{"compound": "fluorite-type AuGa2", "system": "r2SCAN structure", "method": "LAK", "areal ballistic conductance for transport normal to the (001) plane [×10¹⁵ S/m²]": 0.684, "areal ballistic conductance for transport normal to the (110) plane [×10¹⁵ S/m²]": 0.677, "areal ballistic conductance for transport normal to the (111) plane [×10¹⁵ S/m²]": 0.705}
{"compound": "La2Au", "space_group": "Pnma", "system": "r2SCAN structure, axes b < a < c", "method": "HSE06", "areal ballistic conductance for transport normal to the (001) plane [×10¹⁵ S/m²]": 0.242, "areal ballistic conductance for transport normal to the (100) plane [×10¹⁵ S/m²]": 0.381, "areal ballistic conductance for transport normal to the (010) plane [×10¹⁵ S/m²]": 0.404, "areal ballistic conductance for transport normal to the (110) plane [×10¹⁵ S/m²]": 0.415, "areal ballistic conductance for transport normal to the (101) plane [×10¹⁵ S/m²]": 0.344, "areal ballistic conductance for transport normal to the (011) plane [×10¹⁵ S/m²]": 0.386}
{"compound": "jacutingaite (HgPt2Se3)", "system": "r2SCAN structure", "method": "LAK", "areal ballistic conductance for transport normal to the (0001) plane [×10¹⁵ S/m²]": 0.0676, "areal ballistic conductance for transport normal to the (10-10) plane [×10¹⁵ S/m²]": 0.0844, "areal ballistic conductance for transport normal to the (11-20) plane [×10¹⁵ S/m²]": 0.0848, "areal ballistic conductance for transport normal to the (10-11) plane [×10¹⁵ S/m²]": 0.0749}
{"compound": "Ni2ZnGe", "space_group": "Fm-3m", "system": "r2SCAN structure", "method": "LAK", "areal ballistic conductance for transport normal to the (001) plane [×10¹⁵ S/m²]": 1.05, "areal ballistic conductance for transport normal to the (110) plane [×10¹⁵ S/m²]": 1.04, "areal ballistic conductance for transport normal to the (111) plane [×10¹⁵ S/m²]": 1.05}
{"compound": "cubic YSn3", "method": "LAK", "remark": "not checked against measurements", "areal ballistic conductance for transport normal to the (001) plane [×10¹⁵ S/m²]": 0.859, "areal ballistic conductance for transport normal to the (110) plane [×10¹⁵ S/m²]": 0.825, "areal ballistic conductance for transport normal to the (111) plane [×10¹⁵ S/m²]": 0.817, "ballistic conductance per area, mean over all planes [×10¹⁵ S/m²]": 0.837}
{"compound": "LaRhGe2", "space_group": "Cmcm", "system": "r2SCAN structure, axes c < a < b", "method": "LAK", "areal ballistic conductance for transport normal to the (001) plane [×10¹⁵ S/m²]": 0.638, "areal ballistic conductance for transport normal to the (100) plane [×10¹⁵ S/m²]": 0.557, "areal ballistic conductance for transport normal to the (010) plane [×10¹⁵ S/m²]": 0.258, "areal ballistic conductance for transport normal to the (110) plane [×10¹⁵ S/m²]": 0.546, "areal ballistic conductance for transport normal to the (101) plane [×10¹⁵ S/m²]": 0.594, "areal ballistic conductance for transport normal to the (011) plane [×10¹⁵ S/m²]": 0.624}
{"compound": "Ni2B", "space_group": "I4/mcm", "system": "r2SCAN structure", "method": "HSE06", "areal ballistic conductance for transport normal to the (001) plane [×10¹⁵ S/m²]": 1.07, "areal ballistic conductance for transport normal to the (100) plane [×10¹⁵ S/m²]": 0.835, "areal ballistic conductance for transport normal to the (110) plane [×10¹⁵ S/m²]": 0.895, "areal ballistic conductance for transport normal to the (101) plane [×10¹⁵ S/m²]": 1.03, "areal ballistic conductance for transport normal to the (111) plane [×10¹⁵ S/m²]": 1.02}
{"compound": "CaAl2Ge2", "space_group": "P-3m1", "system": "r2SCAN structure", "method": "r²SCAN + SOC", "remark": "its Fermi surface is small, so slight doping could change this greatly", "areal ballistic conductance for transport normal to the (0001) plane [×10¹⁵ S/m²]": 0.0241, "areal ballistic conductance for transport normal to the (10-10) plane [×10¹⁵ S/m²]": 0.0414, "areal ballistic conductance for transport normal to the (11-20) plane [×10¹⁵ S/m²]": 0.0416, "areal ballistic conductance for transport normal to the (10-11) plane [×10¹⁵ S/m²]": 0.0392}